Computed values

According to HSE06 hybrid DFT, the (11-20) facet of trigonal CaZn2Bi2 (No. 164) (9.1 Å film) (remark: doubtful: it includes the strain energy of another functional's geometry) has a surface energy of 0.39 J m-2.
According to MS-B86bl, P incorporated on the S sublattice (PS) in trigonal TiPtSTe3 (No. 156) (1 in 4) has a mean density of states in a window of roughly ±0.4 eV centred on E_F of 0.408 states/eV per atom, a net spin magnetisation per cell of 0.000 μB and a maximum spin magnetic moment on a single atom of 0.000 μB.
At the RPA@r2SCAN level, orthorhombic B4PN3 (No. 44) (remark: doubtful: the cell and its end members may not have kept one structure) shows a mixing enthalpy with respect to Fmm2 BN and Fmm2 BP of 295.2 meV atom⁻¹.
According to DFT-LDA, Zn incorporated on the Ga sublattice (ZnGa) in orthorhombic Ca5Ga2Al (No. 69) (1 in 8) has a mean density of states in a window of roughly ±0.4 eV centred on E_F of 0.878 states/eV per atom.
At the HSE06 hybrid DFT level, the (0 1 0) facet of orthorhombic HfNb2IrO8 (No. 65) (10.2 Å film) (remark: doubtful: the run may have ended in a false, metastable or unconverged electronic or spin state) shows a work function φ of 4.33 eV.
According to r2SCAN meta-GGA, As incorporated on the Ge sublattice (AsGe) in tetragonal BaIrGe (No. 129) (1 in 16) has a mean density of states in a window of roughly ±0.4 eV centred on E_F of 0.524 states/eV per atom.
According to MS-B86bl, rhombohedral HfZrTi2N4 (No. 166) has a mean density of states in a window of roughly ±0.4 eV centred on E_F of 0.375 states/eV per atom.
At the HSEsol level, a neutral H interstitial defect (H_i) in rhombohedral La8As3PSe4 (No. 166) (32-atom cell) shows a mean density of states in a window of roughly ±0.4 eV centred on E_F of 0.308 states/eV per atom.
At the N12 level, a slab cut parallel to the (11-20) plane of CoPt2Ni2Si4 (about 8 Å thick, with Ru for the outermost Co) shows a calculated bandgap of 0.00 eV.
At the r2SCAN meta-GGA level, Mn substituting for Sb in Cu3SbSe4 (I-42m) (1 in 4) shows a mean density of states in a window of roughly ±0.4 eV centred on E_F of 0.435 states/eV per atom, a spin polarization near E_F of 9.90 %, a net spin magnetisation per cell of 3.291 μB and a maximum spin magnetic moment on a single atom of 4.067 μB.
According to r2SCAN meta-GGA, monoclinic Ba3Pd3Cu (No. 12) has a calculated bandgap of 0.00 eV.
According to r2SCAN+rVV10, the (1 0 1) facet of tetragonal Zr2Co2Sn (No. 127) (11.9 Å film) has a surface energy of 2.09 J m-2.
According to HSE06 hybrid DFT, neutral interstitial Se (Se_i) in rhombohedral Mg2Pb5S4Se3 (No. 160) (42-atom cell) has a calculated max. energy gap near E_F of 0.877 eV and a calculated HOMO-LUMO energy gap ΔE_HL of 0.877 eV.
At the OFR2 level, the neutral Ag vacancy (VAg) in orthorhombic Au5Ag (No. 38) (36-atom cell) shows a mean density of states in a window of roughly ±0.4 eV centred on E_F of 0.310 states/eV per atom.
At the DFT (PBEsol) level, the (1 0 0) facet of monoclinic V5Ru2 (No. 12) (13.9 Å film) shows a mean density of states in a window of roughly ±0.2 eV centred on E_F of 0.929 states/eV per atom.
According to PET-OMat-S (machine-learned potential), tetragonal TiNbGe (No. 129) has an elastic stiffness constant C44 of 65.53 GPa, a ν (Hill average) of 0.301, a longitudinal sound velocity v_l (polycrystalline) of 5.872 km/s, a polycrystalline shear wave velocity of 3.132 km/s and an elastic-constant Debye temperature T_D of 408.6 K.
According to r2SCAN+SOC, a neutral H interstitial defect (H_i) in rhombohedral ordered In0.75Al0.25P (No. 166) (32-atom cell) has a mean density of states in a window of roughly ±0.4 eV centred on E_F of 0.301 states/eV per atom.
According to r2SCAN meta-GGA, monoclinic HfTa3Pt4Si4 (No. 6) has a mass density of 14.62 g/cm³, an average distance from each atom to its closest neighbor of 2.492 angstrom, a lattice constant a of 6.461 angstrom, a b-axis lattice constant of 3.830 angstrom, a c-axis lattice parameter of 7.407 angstrom and an angle between the a and c axes of the conventional cell of 90.23 °.
At the OFR2 level, a neutral Sn-on-Ge antisite defect (SnGe) in hexagonal GeSi2C2Sn (No. 186) (36-atom cell) shows a mean density of states in a window of roughly ±0.4 eV centred on E_F of 0.157 states/eV per atom.
At the r2SCAN meta-GGA level, a neutral Hf-on-Ir antisite in HfZrMoIr (F-43m) (32-atom cell) shows an average outward displacement of the defect's nearest neighbors of 0.086 angstrom and a max. displacement of host atoms of 0.090 angstrom.
At the r2SCAN+SOC level, tetragonal IrPdZnSn (No. 119) (remark: doubtful: it includes the strain energy of another functional's geometry) shows an E_form of -0.30 eV atom⁻¹.
At the r2SCAN+SOC level, the (1 0 0) facet of tetragonal CaAu4Cd2 (No. 139) (10.6 Å film) shows a work function φ of 4.59 eV.
According to MS-PBEl, the neutral Co vacancy (VCo) in cubic TiFeCoGa (No. 216) (32-atom cell, from the pure elements) (remark: doubtful: it includes the strain energy of another functional's geometry) has a formation enthalpy of 2.54 eV.
According to r2SCAN meta-GGA, the (10-10) facet of rhombohedral SrAu2Cu (No. 166) (10.2 Å film) has a surface energy of 0.98 J m-2.
According to HSE06 hybrid DFT, P incorporated on the C sublattice (PC) (5-fold site) in monoclinic Mg2C3 (No. 12) (1 in 24) (remark: doubtful: it includes the strain energy of another functional's geometry) has a ΔE_sub of 1.24 eV.
According to optB88-vdW, a neutral Ru-on-Au antisite defect (RuAu) in tetragonal RuAuZn2 (No. 123) (32-atom cell, from the pure elements) (remark: doubtful: it includes the strain energy of another functional's geometry) has a formation enthalpy of 1.52 eV.
According to PBEsol+D3, the (010) surface of Ag2TeS3 (Cc) (17.0 Å film) (remark: doubtful: it includes the strain energy of another functional's geometry) has a surface energy of 0.54 J m-2.
According to mBEEF, a neutral Se vacancy (site 1 of 2) in a sheet of Mo2SSe2Te (36-atom cell, from the pure elements) (remark: doubtful: it includes the strain energy of another functional's geometry) has a formation enthalpy of 2.72 eV.
At the DFT-LDA level, monoclinic Rb2HOCl (No. 11) shows a calculated smallest valence-to-conduction band gap at the same k-point of 3.326 eV.
According to DFT (PBEsol), Cs2SnPbSe6 (P1) has a hole effective mass (harmonic mean over directions) of 1.622 m₀.
According to HSE06 hybrid DFT, the (1 0 0) facet of orthorhombic Ba2ZnBi2 (No. 36) (9.7 Å film) has an ionisation energy of 3.66 eV.
According to DFT (PBEsol), a neutral C interstitial defect (C_i) in tetragonal ZrPtIn5 (No. 123) (28-atom cell) has a mean density of states in a window of roughly ±0.4 eV centred on E_F of 0.413 states/eV per atom.